## In4TeSeS2 (No. 160), [1-100]–[0001] shear strain: +3.38%
LDA results
energy difference ΔE with respect to the unstrained lattice: 1.054 meV atom⁻¹
shear stress component: 0.332 GPa

## Sn3GeO8 (C2/m), -1.6% uniaxial strain along [010]
PET-OMat-S (machine-learned potential) results
energy difference ΔE with respect to the unstrained lattice: 2.998 meV atom⁻¹
stress along the uniaxial loading direction (positive for tension): -5.063 GPa

## BaSrZr2O6 (Fm-3m), +1.6% biaxial strain in the (111) plane
PET-MAD-S 1.6 (machine-learned potential) results
energy difference ΔE with respect to the unstrained lattice: 6.584 meV atom⁻¹
average in-plane stress (σ_xx + σ_yy)/2 (tensile > 0): 4.459 GPa

## iron (Fe) (No. 139), ε_biax = -1% in the (001) plane
MACE-MPA-0 (machine-learned potential) results
remark: doubtful
energy difference ΔE with respect to the unstrained lattice: 0.855 meV atom⁻¹
average in-plane stress (σ_xx + σ_yy)/2 (tensile > 0): -1.472 GPa

## Mo3S4Te2, sheet, +1.6% uniaxial strain along a shortest lattice vector, other dimensions held
PBEsol results
energy difference ΔE with respect to the unstrained lattice: 2.614 meV atom⁻¹
2D uniaxial stress σ (positive in tension): 1.845 N/m

## anti-Ruddlesden–Popper Ca4Bi2O, -3% [001] uniaxial strain
PBE+D3(BJ) results
energy difference ΔE with respect to the unstrained lattice: 6.367 meV atom⁻¹
stress along the uniaxial loading direction (positive for tension): -2.679 GPa

## Ta5TiC6 (No. 12), ε_biax = -1.5% in the (001) plane
PET-MAD-S 1.6 (machine-learned potential) results
energy difference ΔE with respect to the unstrained lattice: 6.390 meV atom⁻¹
average in-plane stress (σ_xx + σ_yy)/2 (tensile > 0): -6.234 GPa

## Al7P3As2Sb2 (No. 160), ε_biax = -4.5% in the (0001) plane
GFN1-xTB (tight binding) results
energy difference ΔE with respect to the unstrained lattice: 42.96 meV atom⁻¹
average in-plane stress (σ_xx + σ_yy)/2 (tensile > 0): -7.307 GPa